Relaxed structures from a DFT study of interstitial H at the Σ3 (111)[1-10] symmetric tilt grain boundary in diamond-cubic Si

They can include metastable forms and reference structures, such as a clean host or a free molecule. Learned potentials proposed many of the starting structures, and made any amorphous part.

A periodic cell (HSi180, charge -1), relaxed in r2SCAN:
181
Lattice="11.549 0 0 5.7745 10.0017 0 0 0 31.4711" pbc="T T T"
Si 3.847 1.114 1.188
Si 7.697 1.114 1.188
Si 11.546 1.114 1.188
Si 5.772 4.449 1.188
Si 9.621 4.448 1.188
Si 13.47 4.449 1.188
Si 7.696 7.782 1.188
Si 11.546 7.781 1.188
Si 15.396 7.782 1.188
Si 1.921 0.003 1.979
Si 5.772 0.002 1.977
Si 9.621 0.003 1.98
Si 3.846 3.337 1.977
Si 7.696 3.337 1.978
Si 11.545 3.337 1.979
Si 5.771 6.671 1.98
Si 9.621 6.67 1.979
Si 13.47 6.67 1.98
Si 1.92 0.002 4.334
Si 5.77 0 4.332
Si 9.62 0.001 4.336
Si 3.844 3.336 4.332
Si 7.694 3.335 4.334
Si 11.543 3.335 4.335
Si 5.77 6.669 4.336
Si 9.619 6.669 4.335
Si 13.469 6.669 4.335
Si 1.92 2.225 5.119
Si 5.768 2.223 5.115
Si 9.618 2.224 5.123
Si 3.844 5.558 5.122
Si 7.694 5.557 5.123
Si 11.543 5.558 5.123
Si 5.77 8.892 5.123
Si 9.62 8.891 5.119
Si 13.469 8.892 5.122
Si 1.919 2.223 7.475
Si 5.762 2.22 7.47
Si 9.616 2.222 7.481
Si 3.842 5.557 7.48
Si 7.691 5.556 7.481
Si 11.542 5.557 7.481
Si 5.769 8.892 7.481
Si 9.618 8.891 7.475
Si 13.467 8.89 7.48
Si 3.84 1.109 8.265
Si 7.686 1.113 8.261
Si 11.545 1.113 8.266
Si 5.765 4.439 8.262
Si 9.616 4.445 8.269
Si 13.467 4.445 8.268
Si 7.695 7.78 8.267
Si 11.541 7.78 8.268
Si 15.393 7.78 8.27
Si 3.822 1.101 10.622
Si 7.679 1.11 10.617
Si 11.55 1.108 10.622
Si 5.759 4.436 10.617
Si 9.616 4.445 10.628
Si 13.466 4.444 10.626
Si 7.693 7.789 10.622
Si 11.539 7.78 10.626
Si 15.393 7.78 10.629
Si 5.752 0.003 11.409
Si 9.613 0.013 11.391
Si 3.837 3.321 11.41
Si 7.688 3.332 11.407
Si 11.541 3.33 11.411
Si 5.776 6.659 11.393
Si 9.613 6.669 11.411
Si 13.465 6.668 11.411
Si 7.683 9.997 11.449
Si 9.567 0.036 13.735
Si 5.773 6.609 13.738
Si 3.81 3.31 13.767
Si 7.683 3.33 13.765
Si 11.55 3.333 13.769
Si 9.62 6.677 13.769
Si 13.478 6.676 13.767
Si 7.534 9.912 13.806
Si 11.503 9.988 13.767
Si 1.901 2.158 14.532
Si 5.751 2.215 14.539
Si 9.613 2.237 14.541
Si 3.842 5.537 14.537
Si 7.703 5.547 14.541
Si 11.551 5.562 14.538
Si 9.552 8.911 14.532
Si 13.448 8.902 14.536
Si 5.478 8.725 14.685
H 15.698 7.958 15.411
Si 1.934 2.231 16.912
Si 5.771 2.226 16.918
Si 9.627 2.229 16.918
Si 3.863 5.582 16.901
Si 7.701 5.563 16.918
Si 11.556 5.566 16.916
Si 9.631 8.902 16.912
Si 13.498 8.898 16.9
Si 5.806 8.914 16.982
Si 1.957 0.024 17.736
Si 5.791 0 17.699
Si 9.636 0.008 17.713
Si 7.699 3.339 17.701
Si 11.555 3.341 17.698
Si 3.853 3.357 17.699
Si 5.783 6.682 17.714
Si 9.629 6.677 17.698
Si 13.484 6.68 17.69
Si 13.479 6.676 20.049
Si 1.942 0.016 20.083
Si 5.776 0.009 20.057
Si 9.623 0.014 20.065
Si 3.853 3.34 20.057
Si 7.7 3.34 20.059
Si 11.552 3.342 20.056
Si 5.78 6.669 20.065
Si 9.627 6.676 20.056
Si 11.553 1.12 20.848
Si 9.626 4.452 20.843
Si 13.477 4.454 20.841
Si 7.704 7.787 20.848
Si 11.553 7.787 20.841
Si 15.402 7.787 20.842
Si 3.861 1.124 20.863
Si 7.698 1.12 20.851
Si 5.776 4.449 20.852
Si 3.858 1.122 23.216
Si 7.7 1.12 23.208
Si 11.552 1.12 23.205
Si 5.777 4.45 23.208
Si 9.626 4.452 23.202
Si 13.476 4.453 23.2
Si 7.703 7.786 23.205
Si 11.552 7.786 23.2
Si 15.4 7.786 23.2
Si 1.928 2.231 23.992
Si 5.779 2.231 24.004
Si 9.626 2.23 23.992
Si 3.851 5.564 23.991
Si 7.702 5.563 23.992
Si 11.551 5.564 23.989
Si 5.776 8.898 23.989
Si 9.628 8.898 23.992
Si 13.476 8.897 23.99
Si 1.926 2.23 26.349
Si 9.625 2.229 26.35
Si 3.85 5.563 26.348
Si 7.7 5.562 26.35
Si 11.55 5.563 26.348
Si 5.775 8.897 26.347
Si 9.626 8.896 26.349
Si 13.474 8.896 26.348
Si 5.777 2.23 26.358
Si 1.925 0.006 27.135
Si 5.775 0.005 27.138
Si 9.625 0.006 27.135
Si 3.85 3.341 27.138
Si 7.702 3.341 27.14
Si 11.549 3.34 27.137
Si 5.775 6.674 27.135
Si 9.625 6.674 27.137
Si 13.474 6.674 27.136
Si 1.924 0.005 29.491
Si 5.774 0.004 29.493
Si 9.623 0.005 29.491
Si 3.849 3.34 29.493
Si 7.7 3.339 29.494
Si 11.548 3.339 29.492
Si 5.774 6.673 29.491
Si 9.623 6.673 29.492
Si 13.473 6.673 29.491
Si 3.848 1.116 30.282
Si 7.699 1.116 30.283
Si 11.548 1.116 30.282
Si 5.774 4.45 30.283
Si 9.624 4.45 30.284
Si 13.472 4.45 30.283
Si 7.698 7.784 30.282
Si 11.548 7.783 30.283
Si 15.397 7.784 30.283

A periodic cell (HSi180, charge -1), relaxed in r2SCAN:
181
Lattice="11.549 0 0 5.7745 10.0017 0 0 0 31.4711" pbc="T T T"
Si 3.849 1.119 1.192
Si 7.698 1.119 1.192
Si 11.548 1.119 1.192
Si 5.774 4.453 1.192
Si 9.623 4.453 1.192
Si 13.473 4.453 1.192
Si 7.698 7.787 1.192
Si 11.548 7.788 1.192
Si 15.399 7.787 1.192
Si 1.925 0.008 1.983
Si 5.774 0.008 1.984
Si 9.624 0.008 1.984
Si 3.849 3.342 1.983
Si 7.698 3.342 1.984
Si 11.548 3.341 1.981
Si 5.774 6.676 1.983
Si 9.623 6.676 1.982
Si 13.474 6.676 1.981
Si 1.926 0.006 4.339
Si 5.775 0.007 4.34
Si 9.625 0.007 4.339
Si 3.851 3.341 4.338
Si 7.7 3.341 4.34
Si 11.55 3.34 4.335
Si 5.776 6.675 4.339
Si 9.625 6.675 4.337
Si 13.476 6.676 4.335
Si 1.925 2.229 5.123
Si 5.775 2.23 5.127
Si 9.626 2.229 5.126
Si 3.851 5.564 5.123
Si 7.702 5.564 5.127
Si 11.552 5.562 5.119
Si 5.776 8.897 5.127
Si 9.626 8.896 5.127
Si 13.475 8.897 5.126
Si 1.927 2.229 7.479
Si 5.776 2.229 7.485
Si 9.627 2.228 7.484
Si 3.852 5.563 7.479
Si 7.704 5.561 7.485
Si 11.558 5.559 7.474
Si 5.778 8.896 7.485
Si 9.629 8.896 7.485
Si 13.477 8.897 7.484
Si 3.85 1.118 8.271
Si 7.701 1.118 8.274
Si 11.553 1.117 8.271
Si 13.48 4.449 8.269
Si 5.775 4.453 8.271
Si 9.634 4.452 8.265
Si 7.703 7.784 8.273
Si 11.555 7.778 8.265
Si 15.402 7.784 8.271
Si 3.852 1.127 10.626
Si 7.701 1.118 10.632
Si 11.554 1.118 10.63
Si 5.769 4.447 10.626
Si 9.639 4.449 10.621
Si 13.496 4.44 10.626
Si 7.703 7.785 10.632
Si 11.559 7.776 10.621
Si 15.402 7.783 10.63
Si 1.932 0.007 11.415
Si 9.629 0.005 11.414
Si 11.566 3.342 11.413
Si 7.706 3.352 11.396
Si 5.778 6.67 11.415
Si 9.631 6.671 11.41
Si 13.482 6.66 11.413
Si 11.543 9.998 11.396
Si 3.861 3.335 11.453
Si 7.751 3.374 13.741
Si 11.547 9.949 13.741
Si 1.925 0.014 13.773
Si 9.615 0.013 13.77
Si 4.011 3.248 13.81
Si 11.591 3.325 13.771
Si 13.509 6.648 13.771
Si 5.769 6.672 13.773
Si 9.636 6.669 13.769
Si 1.994 2.248 14.536
Si 9.647 2.24 14.54
Si 3.869 5.496 14.536
Si 7.706 5.576 14.545
Si 11.568 5.553 14.542
Si 5.769 8.901 14.542
Si 9.617 8.886 14.544
Si 13.477 8.874 14.54
Si 6.067 2.061 14.691
H 7.393 1.295 15.419
Si 1.912 2.239 16.916
Si 9.595 2.236 16.904
Si 3.836 5.571 16.916
Si 7.691 5.569 16.922
Si 11.547 5.565 16.922
Si 5.762 8.905 16.919
Si 9.617 8.903 16.922
Si 13.454 8.921 16.904
Si 5.737 2.252 16.987
Si 1.915 0.015 17.702
Si 5.76 0.019 17.718
Si 9.608 0.017 17.694
Si 7.682 3.348 17.718
Si 11.527 3.339 17.702
Si 3.811 3.364 17.739
Si 5.763 6.681 17.702
Si 9.618 6.679 17.705
Si 13.465 6.696 17.702
Si 1.917 0.012 20.06
Si 5.764 0.005 20.069
Si 9.614 0.013 20.053
Si 11.543 3.347 20.06
Si 3.829 3.354 20.086
Si 7.696 3.352 20.069
Si 5.766 6.68 20.06
Si 9.619 6.679 20.063
Si 13.466 6.678 20.06
Si 7.69 1.124 20.846
Si 11.539 1.124 20.845
Si 7.692 7.791 20.847
Si 15.39 7.793 20.845
Si 3.84 1.124 20.852
Si 5.766 4.459 20.852
Si 9.621 4.458 20.855
Si 13.458 4.462 20.866
Si 11.543 7.787 20.855
Si 3.841 1.123 23.209
Si 7.693 1.123 23.204
Si 11.542 1.123 23.204
Si 5.767 4.459 23.209
Si 9.619 4.458 23.212
Si 13.461 4.46 23.219
Si 7.693 7.79 23.205
Si 11.542 7.788 23.212
Si 15.392 7.791 23.204
Si 1.916 2.234 23.996
Si 5.768 2.234 23.993
Si 9.617 2.234 23.994
Si 3.842 5.57 23.996
Si 7.693 5.569 23.996
Si 11.54 5.57 24.008
Si 5.768 8.902 23.993
Si 9.617 8.902 23.996
Si 13.467 8.902 23.994
Si 1.919 2.233 26.353
Si 5.769 2.233 26.351
Si 9.619 2.233 26.352
Si 3.844 5.568 26.353
Si 7.694 5.568 26.354
Si 11.542 5.568 26.361
Si 5.769 8.901 26.351
Si 9.619 8.901 26.354
Si 13.469 8.901 26.352
Si 1.919 0.01 27.14
Si 5.77 0.011 27.139
Si 9.619 0.01 27.14
Si 3.845 3.344 27.139
Si 7.694 3.344 27.139
Si 11.543 3.344 27.142
Si 5.769 6.679 27.14
Si 9.617 6.679 27.144
Si 13.469 6.679 27.142
Si 1.922 0.009 29.496
Si 5.771 0.01 29.495
Si 9.621 0.009 29.495
Si 3.847 3.343 29.495
Si 7.696 3.343 29.495
Si 11.546 3.343 29.497
Si 5.771 6.677 29.496
Si 9.62 6.678 29.498
Si 13.471 6.678 29.497
Si 3.847 1.121 30.286
Si 7.696 1.121 30.287
Si 11.546 1.12 30.287
Si 5.771 4.455 30.286
Si 9.621 4.455 30.287
Si 13.471 4.455 30.286
Si 7.696 7.789 30.288
Si 11.546 7.789 30.287
Si 15.396 7.789 30.287

A periodic cell (HSi180, charge -1), relaxed in r2SCAN:
181
Lattice="11.549 0 0 5.7745 10.0017 0 0 0 31.4711" pbc="T T T"
Si 3.849 1.115 1.191
Si 7.698 1.116 1.191
Si 11.547 1.115 1.191
Si 5.774 4.45 1.191
Si 9.622 4.45 1.191
Si 13.473 4.45 1.192
Si 7.698 7.782 1.19
Si 11.548 7.784 1.192
Si 15.397 7.784 1.192
Si 1.924 0.003 1.98
Si 5.774 0.004 1.983
Si 9.623 0.004 1.983
Si 3.849 3.338 1.981
Si 7.698 3.338 1.983
Si 11.547 3.338 1.981
Si 5.774 6.672 1.982
Si 9.623 6.672 1.982
Si 13.473 6.672 1.983
Si 1.923 0 4.334
Si 5.773 0.002 4.339
Si 9.623 0.002 4.339
Si 3.849 3.336 4.336
Si 7.698 3.336 4.338
Si 11.547 3.336 4.336
Si 5.774 6.669 4.337
Si 9.623 6.669 4.337
Si 13.472 6.67 4.339
Si 1.924 2.222 5.116
Si 5.774 2.225 5.126
Si 9.623 2.225 5.126
Si 3.849 5.558 5.125
Si 7.698 5.558 5.127
Si 11.547 5.558 5.125
Si 5.774 8.892 5.124
Si 9.622 8.892 5.124
Si 13.473 8.892 5.127
Si 1.924 2.219 7.47
Si 5.774 2.223 7.484
Si 9.623 2.223 7.484
Si 3.849 5.555 7.481
Si 7.698 5.556 7.485
Si 11.547 5.555 7.481
Si 5.774 8.89 7.482
Si 9.622 8.89 7.482
Si 13.473 8.89 7.485
Si 3.846 1.112 8.266
Si 7.698 1.111 8.273
Si 11.55 1.112 8.266
Si 5.774 4.445 8.274
Si 9.622 4.445 8.274
Si 13.473 4.438 8.259
Si 7.698 7.779 8.273
Si 11.546 7.777 8.269
Si 15.399 7.777 8.269
Si 3.846 1.113 10.623
Si 7.698 1.109 10.632
Si 11.55 1.113 10.623
Si 5.774 4.442 10.633
Si 9.622 4.442 10.633
Si 13.473 4.434 10.611
Si 7.698 7.779 10.631
Si 11.547 7.776 10.626
Si 15.398 7.776 10.626
Si 1.924 0.002 11.415
Si 5.766 0 11.409
Si 9.63 0 11.409
Si 3.846 3.334 11.418
Si 7.698 3.33 11.425
Si 11.55 3.334 11.417
Si 5.773 6.666 11.418
Si 9.623 6.666 11.418
Si 13.473 6.651 11.391
Si 13.472 6.631 13.738
Si 1.923 0.002 13.773
Si 3.862 3.324 13.776
Si 7.698 3.324 13.784
Si 11.534 3.324 13.776
Si 5.772 6.663 13.776
Si 9.624 6.663 13.776
Si 11.551 9.992 13.76
Si 15.394 9.992 13.76
Si 13.473 8.855 14.491
Si 1.924 2.229 14.556
Si 5.783 2.202 14.574
Si 9.613 2.202 14.574
Si 3.847 5.549 14.562
Si 11.549 5.549 14.562
Si 7.698 5.551 14.559
Si 5.773 8.89 14.556
Si 9.623 8.89 14.556
H 7.698 0.764 16.053
Si 13.473 9.238 16.787
Si 5.753 2.247 16.939
Si 9.642 2.247 16.938
Si 1.923 2.253 16.935
Si 3.799 5.616 16.942
Si 7.698 5.559 16.936
Si 11.598 5.617 16.942
Si 5.787 8.899 16.933
Si 9.61 8.899 16.933
Si 1.923 0.022 17.709
Si 5.72 0.038 17.737
Si 9.677 0.038 17.737
Si 7.698 3.333 17.708
Si 3.841 3.388 17.707
Si 11.554 3.388 17.707
Si 5.767 6.674 17.705
Si 9.629 6.674 17.705
Si 13.473 6.864 17.669
Si 13.473 6.689 20.025
Si 1.924 0.017 20.068
Si 5.761 0.009 20.082
Si 9.635 0.009 20.082
Si 7.698 3.348 20.064
Si 3.839 3.357 20.064
Si 11.557 3.358 20.065
Si 5.77 6.683 20.063
Si 9.626 6.683 20.063
Si 7.698 1.122 20.846
Si 5.771 4.459 20.849
Si 9.625 4.459 20.849
Si 7.698 7.792 20.846
Si 3.844 1.134 20.857
Si 11.552 1.134 20.857
Si 13.473 4.479 20.853
Si 11.555 7.786 20.852
Si 15.389 7.786 20.852
Si 3.844 1.129 23.212
Si 7.698 1.122 23.204
Si 11.552 1.129 23.212
Si 5.773 4.458 23.207
Si 9.624 4.458 23.207
Si 13.473 4.461 23.209
Si 7.698 7.792 23.205
Si 11.547 7.789 23.208
Si 15.398 7.789 23.208
Si 1.924 2.241 24.004
Si 5.774 2.235 23.994
Si 9.622 2.235 23.994
Si 3.848 5.568 23.999
Si 7.698 5.569 23.993
Si 11.548 5.568 23.999
Si 5.773 8.904 23.993
Si 9.623 8.904 23.993
Si 13.473 8.901 23.993
Si 1.924 2.234 26.358
Si 5.774 2.233 26.352
Si 9.623 2.233 26.352
Si 3.849 5.566 26.355
Si 7.698 5.567 26.351
Si 11.547 5.566 26.355
Si 5.774 8.901 26.351
Si 9.622 8.901 26.351
Si 13.473 8.9 26.351
Si 1.924 0.01 27.141
Si 5.773 0.009 27.138
Si 9.623 0.009 27.138
Si 3.849 3.344 27.142
Si 7.698 3.344 27.139
Si 11.547 3.344 27.142
Si 5.774 6.678 27.139
Si 9.623 6.678 27.139
Si 13.473 6.677 27.14
Si 1.924 0.007 29.496
Si 5.774 0.007 29.494
Si 9.623 0.007 29.494
Si 3.849 3.341 29.497
Si 7.698 3.341 29.494
Si 11.547 3.341 29.497
Si 5.774 6.676 29.495
Si 9.623 6.676 29.495
Si 13.473 6.675 29.495
Si 3.849 1.118 30.286
Si 7.698 1.118 30.285
Si 11.547 1.118 30.286
Si 5.774 4.453 30.286
Si 9.622 4.453 30.286
Si 13.473 4.452 30.286
Si 7.698 7.786 30.286
Si 11.548 7.786 30.286
Si 15.397 7.786 30.286

A periodic cell (HSi180, charge -1), relaxed in r2SCAN:
181
Lattice="11.549 0 0 5.7745 10.0017 0 0 0 31.4711" pbc="T T T"
Si 3.828 1.097 1.197
Si 7.677 1.096 1.193
Si 11.527 1.097 1.197
Si 5.751 4.431 1.193
Si 9.603 4.431 1.192
Si 13.452 4.431 1.196
Si 7.677 7.765 1.197
Si 11.527 7.765 1.196
Si 15.376 7.764 1.197
Si 3.827 3.32 1.987
Si 7.677 3.319 1.978
Si 11.526 3.32 1.986
Si 5.752 6.653 1.987
Si 9.602 6.652 1.986
Si 13.451 6.653 1.989
Si 7.677 9.987 1.988
Si 11.527 9.987 1.987
Si 15.376 9.987 1.987
Si 3.826 3.318 4.343
Si 7.675 3.318 4.33
Si 11.525 3.319 4.341
Si 5.751 6.652 4.342
Si 9.601 6.652 4.341
Si 13.45 6.652 4.345
Si 7.677 9.987 4.345
Si 11.525 9.987 4.343
Si 15.374 9.987 4.342
Si 1.901 2.208 5.131
Si 5.754 2.209 5.126
Si 9.596 2.21 5.122
Si 3.826 5.541 5.131
Si 7.676 5.536 5.122
Si 11.524 5.54 5.13
Si 5.75 8.875 5.129
Si 9.601 8.874 5.131
Si 13.45 8.875 5.131
Si 1.907 2.204 7.487
Si 5.749 2.206 7.481
Si 9.594 2.21 7.477
Si 3.826 5.54 7.49
Si 7.675 5.535 7.477
Si 11.524 5.54 7.488
Si 5.75 8.875 7.486
Si 9.601 8.882 7.487
Si 13.449 8.875 7.49
Si 3.833 1.1 8.286
Si 7.673 1.098 8.275
Si 11.518 1.103 8.258
Si 5.752 4.427 8.275
Si 9.598 4.429 8.275
Si 13.448 4.428 8.274
Si 7.678 7.755 8.258
Si 11.522 7.763 8.274
Si 15.375 7.764 8.277
Si 7.663 1.087 10.636
Si 11.497 1.091 10.608
Si 5.737 4.424 10.636
Si 9.596 4.428 10.636
Si 13.451 4.43 10.633
Si 7.657 7.741 10.608
Si 11.525 7.764 10.633
Si 15.375 7.764 10.637
Si 3.807 1.085 10.655
Si 7.637 9.964 11.337
Si 3.816 3.308 11.421
Si 7.667 3.314 11.416
Si 11.525 3.313 11.415
Si 5.747 6.643 11.424
Si 9.595 6.655 11.415
Si 13.449 6.652 11.418
Si 11.511 9.983 11.422
Si 15.364 9.988 11.424
H 3.554 0.939 13.023
Si 2.193 0.154 13.645
Si 3.826 3.338 13.776
Si 7.667 3.314 13.776
Si 11.519 3.329 13.777
Si 9.606 6.642 13.777
Si 5.772 6.717 13.782
Si 13.47 6.664 13.775
Si 11.541 9.977 13.776
Si 15.44 9.973 13.782
Si 9.6 2.203 14.547
Si 7.672 5.543 14.547
Si 11.538 5.549 14.547
Si 3.862 5.566 14.542
Si 13.489 8.894 14.541
Si 5.906 8.965 14.497
Si 5.741 2.202 14.55
Si 1.895 2.273 14.586
Si 9.653 8.837 14.586
Si 1.901 2.22 16.949
Si 5.756 2.21 16.927
Si 9.606 2.209 16.926
Si 7.68 5.545 16.926
Si 11.533 5.546 16.927
Si 3.84 5.554 16.919
Si 5.767 8.885 16.877
Si 9.611 8.868 16.949
Si 13.468 8.881 16.918
Si 3.834 3.331 17.715
Si 7.681 3.322 17.715
Si 11.526 3.326 17.727
Si 9.607 6.649 17.727
Si 5.76 6.674 17.706
Si 13.461 6.659 17.711
Si 7.678 9.988 17.713
Si 11.539 9.987 17.715
Si 15.398 9.984 17.706
Si 3.835 3.326 20.07
Si 7.682 3.322 20.071
Si 11.527 3.325 20.079
Si 5.76 6.661 20.062
Si 9.607 6.651 20.079
Si 13.458 6.657 20.067
Si 7.685 9.992 20.067
Si 11.536 9.99 20.07
Si 15.387 9.99 20.062
Si 3.835 1.101 20.854
Si 7.687 1.098 20.855
Si 11.534 1.099 20.857
Si 5.758 4.438 20.855
Si 9.603 4.431 20.868
Si 13.457 4.435 20.856
Si 7.683 7.77 20.857
Si 11.533 7.767 20.856
Si 15.384 7.769 20.853
Si 3.833 1.1 23.211
Si 7.683 1.099 23.212
Si 11.532 1.099 23.213
Si 5.757 4.435 23.212
Si 9.604 4.432 23.222
Si 13.456 4.434 23.213
Si 7.681 7.767 23.213
Si 11.532 7.767 23.213
Si 15.381 7.767 23.211
Si 1.908 2.211 24
Si 5.757 2.211 23.999
Si 9.606 2.208 24.004
Si 3.832 5.545 24.001
Si 7.68 5.546 24.004
Si 11.531 5.544 24.002
Si 5.756 8.878 24.001
Si 9.607 8.879 24
Si 13.456 8.878 24.001
Si 1.906 2.21 26.357
Si 5.756 2.21 26.356
Si 9.605 2.209 26.36
Si 3.831 5.544 26.358
Si 7.679 5.544 26.36
Si 11.53 5.544 26.359
Si 5.755 8.878 26.358
Si 9.605 8.878 26.357
Si 13.455 8.877 26.358
Si 3.83 3.321 27.144
Si 7.68 3.321 27.145
Si 11.53 3.321 27.145
Si 5.754 6.656 27.146
Si 9.605 6.656 27.145
Si 13.455 6.655 27.145
Si 7.68 9.989 27.145
Si 11.53 9.989 27.144
Si 15.379 9.988 27.146
Si 3.829 3.32 29.499
Si 7.679 3.32 29.5
Si 11.529 3.32 29.5
Si 5.754 6.655 29.501
Si 9.604 6.655 29.5
Si 13.454 6.654 29.5
Si 7.679 9.988 29.5
Si 11.528 9.988 29.499
Si 15.379 9.987 29.501
Si 3.829 1.098 30.291
Si 7.679 1.097 30.289
Si 11.528 1.097 30.291
Si 5.753 4.432 30.289
Si 9.604 4.432 30.288
Si 13.453 4.432 30.291
Si 7.679 7.766 30.291
Si 11.529 7.765 30.291
Si 15.378 7.765 30.292

A periodic cell (HSi180, charge -1), relaxed in r2SCAN:
181
Lattice="11.549 0 0 5.7745 10.0017 0 0 0 31.4711" pbc="T T T"
Si 3.831 1.101 1.202
Si 7.679 1.101 1.2
Si 11.531 1.101 1.2
Si 5.755 4.435 1.2
Si 9.606 4.435 1.199
Si 13.456 4.435 1.201
Si 7.681 7.77 1.201
Si 11.53 7.77 1.2
Si 15.38 7.769 1.199
Si 3.831 3.323 1.995
Si 7.68 3.324 1.989
Si 11.53 3.324 1.989
Si 5.756 6.658 1.99
Si 9.605 6.658 1.989
Si 13.455 6.658 1.99
Si 7.681 9.992 1.996
Si 11.53 9.992 1.995
Si 15.38 9.992 1.99
Si 7.675 3.321 4.344
Si 11.535 3.32 4.344
Si 5.755 6.657 4.346
Si 9.605 6.664 4.344
Si 13.454 6.657 4.346
Si 15.379 9.991 4.346
Si 3.83 3.319 4.353
Si 7.684 9.994 4.353
Si 11.525 9.994 4.352
Si 5.754 2.212 5.15
Si 9.605 2.216 5.123
Si 3.83 5.545 5.132
Si 7.683 5.544 5.123
Si 11.527 5.544 5.123
Si 5.756 8.881 5.132
Si 9.605 8.881 5.15
Si 13.453 8.881 5.132
Si 1.907 2.212 5.15
Si 1.941 2.19 7.509
Si 5.718 2.191 7.508
Si 9.604 2.212 7.478
Si 3.829 5.543 7.49
Si 7.68 5.545 7.478
Si 11.528 5.545 7.478
Si 5.756 8.88 7.49
Si 9.604 8.92 7.508
Si 13.452 8.88 7.49
Si 7.675 1.107 8.26
Si 11.533 1.107 8.26
Si 5.759 4.426 8.26
Si 9.604 4.434 8.266
Si 13.449 4.426 8.26
Si 7.688 7.767 8.26
Si 11.52 7.767 8.26
Si 15.378 7.768 8.272
Si 3.83 1.099 8.424
Si 7.693 1.095 10.614
Si 11.513 1.095 10.614
Si 5.757 4.448 10.614
Si 9.603 4.433 10.627
Si 13.449 4.448 10.614
Si 7.667 7.756 10.614
Si 11.538 7.756 10.614
Si 15.377 7.767 10.632
Si 3.829 1.098 10.969
Si 7.674 3.32 11.406
Si 11.532 3.319 11.406
Si 3.829 3.388 11.404
Si 5.755 6.654 11.413
Si 9.603 6.66 11.405
Si 13.45 6.654 11.413
Si 7.62 9.955 11.404
Si 11.586 9.956 11.404
Si 15.377 9.992 11.413
H 3.827 1.1 12.646
Si 3.827 3.324 13.752
Si 7.675 3.32 13.765
Si 11.529 3.32 13.765
Si 5.746 6.659 13.772
Si 9.602 6.657 13.765
Si 13.458 6.659 13.772
Si 7.675 9.987 13.753
Si 11.529 9.988 13.752
Si 15.376 9.981 13.772
Si 1.906 2.207 14.537
Si 5.749 2.208 14.537
Si 9.602 2.207 14.546
Si 7.675 5.545 14.547
Si 11.529 5.545 14.547
Si 9.602 8.882 14.537
Si 3.827 5.538 14.56
Si 5.756 8.88 14.561
Si 13.447 8.88 14.56
Si 1.9 2.211 16.917
Si 5.754 2.211 16.916
Si 9.602 2.209 16.925
Si 3.827 5.549 16.932
Si 7.676 5.544 16.925
Si 11.527 5.544 16.925
Si 5.747 8.875 16.933
Si 9.601 8.875 16.916
Si 13.456 8.875 16.932
Si 3.827 3.321 17.71
Si 7.675 3.32 17.714
Si 11.528 3.32 17.714
Si 5.752 6.654 17.723
Si 9.602 6.656 17.714
Si 13.451 6.655 17.723
Si 7.677 9.989 17.71
Si 11.526 9.989 17.71
Si 15.376 9.989 17.723
Si 3.828 3.32 20.067
Si 7.678 3.321 20.07
Si 11.527 3.321 20.07
Si 5.754 6.654 20.076
Si 9.602 6.655 20.07
Si 13.45 6.654 20.076
Si 7.678 9.99 20.067
Si 11.526 9.99 20.067
Si 15.377 9.991 20.076
Si 3.828 1.099 20.858
Si 7.675 1.099 20.858
Si 11.529 1.099 20.859
Si 5.752 4.431 20.859
Si 9.602 4.433 20.858
Si 13.452 4.431 20.858
Si 7.678 7.768 20.859
Si 11.526 7.768 20.858
Si 15.377 7.766 20.86
Si 3.829 1.099 23.215
Si 7.678 1.1 23.216
Si 11.529 1.1 23.216
Si 5.753 4.433 23.216
Si 9.603 4.433 23.215
Si 13.453 4.433 23.216
Si 7.679 7.768 23.216
Si 11.527 7.768 23.216
Si 15.378 7.767 23.217
Si 1.905 2.211 24.005
Si 5.753 2.211 24.005
Si 9.603 2.211 24.003
Si 3.829 5.544 24.004
Si 7.678 5.545 24.003
Si 11.528 5.545 24.003
Si 5.754 8.879 24.004
Si 9.603 8.879 24.005
Si 13.453 8.879 24.004
Si 1.905 2.212 26.361
Si 5.755 2.212 26.361
Si 9.605 2.212 26.361
Si 3.83 5.546 26.361
Si 7.68 5.546 26.361
Si 11.529 5.546 26.361
Si 5.755 8.88 26.361
Si 9.605 8.88 26.361
Si 13.454 8.88 26.361
Si 3.83 3.323 27.149
Si 7.68 3.323 27.149
Si 11.53 3.323 27.148
Si 5.755 6.657 27.148
Si 9.604 6.657 27.149
Si 13.454 6.657 27.148
Si 7.68 9.991 27.149
Si 11.529 9.991 27.149
Si 15.379 9.991 27.148
Si 3.831 3.324 29.504
Si 7.681 3.324 29.504
Si 11.531 3.324 29.504
Si 5.756 6.658 29.504
Si 9.605 6.658 29.504
Si 13.455 6.658 29.504
Si 7.681 9.992 29.504
Si 11.53 9.992 29.504
Si 15.38 9.992 29.504
Si 3.831 1.101 30.296
Si 7.68 1.101 30.295
Si 11.53 1.101 30.295
Si 5.755 4.435 30.295
Si 9.606 4.435 30.294
Si 13.456 4.435 30.295
Si 7.68 7.769 30.295
Si 11.53 7.769 30.295
Si 15.38 7.769 30.294
